Computed values

r²SCAN with the RPA's correction run on YRh2Si2 (I4/mmm) finished: mean formation energy of a set of vacancies (RPA-corrected) = 2.26 eV
r²SCAN with the RPA's correction run on AuZn (P63/mmc) finished: mean formation energy of a set of vacancies (RPA-corrected) = 0.88 eV
r²SCAN with the RPA's correction run on orthorhombic DyNiSi2 (dysprosium nickel silicide) (Cmcm, No. 63) finished: mean formation energy of a set of vacancies (RPA-corrected) = 1.93 eV
r²SCAN with the RPA's correction run on tetragonal Pt-Cu-Al compound Pt2CuAl (P4/mmm, No. 123) finished: mean formation energy of a set of vacancies (RPA-corrected) = 1.44 eV
r²SCAN with the RPA's correction run on rhombohedral Mg-Pt-Al compound MgPt6Al8 (R-3, No. 148) finished: mean formation energy of a set of vacancies (RPA-corrected) = 1.84 eV
r²SCAN with the RPA's correction run on face-centered cubic Co finished: mean formation energy of a set of vacancies (RPA-corrected) = 1.71 eV
r²SCAN with the RPA's correction run on L12 Cu3Al (Pm-3m) finished: mean formation energy of a set of vacancies (RPA-corrected) = 0.99 eV
r²SCAN with the RPA's correction run on Cu3Au-type TiPt3 finished: mean formation energy of a set of vacancies (RPA-corrected) = 1.49 eV
r²SCAN with the RPA's correction run on τ-MnAl (P4/mmm) finished: mean formation energy of a set of vacancies (RPA-corrected) = 1.89 eV
r²SCAN with the RPA's correction run on rhombohedral Ni3Si4 (nickel silicide) (R-3m, No. 166) finished: mean formation energy of a set of vacancies (RPA-corrected) = 1.34 eV
r²SCAN with the RPA's correction run on tetragonal ErPt5Si (erbium platinum silicide) (P4/mmm, No. 123) finished: mean formation energy of a set of vacancies (RPA-corrected) = 1.71 eV
r²SCAN with the RPA's correction run on B2 YCu finished: mean formation energy of a set of vacancies (RPA-corrected) = 1.58 eV
r²SCAN with the RPA's correction run on tetragonal Mg-Pd-Cu compound MgPd2Cu (I4/mmm, No. 139) finished: mean formation energy of a set of vacancies (RPA-corrected) = 1.22 eV
r²SCAN with the RPA's correction run on tetragonal Ti-Pd-Zn compound TiPd2Zn (I4/mmm, No. 139) finished: mean formation energy of a set of vacancies (RPA-corrected) = 1.40 eV
r²SCAN with the RPA's correction run on BaPd3Ga2 (P6/mmm) finished: mean formation energy of a set of vacancies (RPA-corrected) = 1.25 eV
r²SCAN with the RPA's correction run on beta1-PdZn finished: mean formation energy of a set of vacancies (RPA-corrected) = 1.20 eV
r²SCAN with the RPA's correction run on Cu3Au-type MgPt3 finished: mean formation energy of a set of vacancies (RPA-corrected) = 1.71 eV
r²SCAN with the RPA's correction run on tetragonal SrPtSi3 (strontium platinum silicide) (I4mm, No. 107) finished: mean formation energy of a set of vacancies (RPA-corrected) = 1.65 eV